Crystal; System; Theory; Remark; Desorption energy of the etch product [eV]
(110) ZnF2; reaction Zn(py)2* + 2 F* → Zn vacancy + ZnF2(py)2(g) (py = pyridine) at a top Zn atom (originally bonded to 5 F), 1.65 nm² surface cell; RPBE//r2SCAN+rVV10; "not checked against measurements; a state may be metastable"; 1.08
bare bixbyite In2O3(111); reaction InCl3(NH3)2* + 3 H* (on O) → In vacancy holding 3 H + InCl3(NH3)2(g) at a top In atom (originally bonded to 5 O), 1.78 nm² cell; rev-vdW-DF2//r2SCAN+rVV10; not checked against measurements; 2.77
alpha-AlF3 (01-12), 5-fold coordinated site; reaction AlBr2* + F* → Al vacancy + AlFBr2(g) at a top Al atom (originally bonded to 5 F), 1.92 nm² surface cell; r2SCAN+rVV10; "not checked against measurements; a state may be metastable"; 4.51
bare alpha-Al2O3(0001); reaction Al(acnac)3* + 3 H* (on O) → Al vacancy holding 3 H + Al(acnac)3(g) (acnac = 4-iminopent-2-en-2-olate) at a top Al atom (originally bonded to 3 O), 1.37 nm² surface cell; rev-vdW-DF2//r2SCAN+rVV10; "not checked against measurements; a state may be metastable; crowded by its periodic images"; 4.73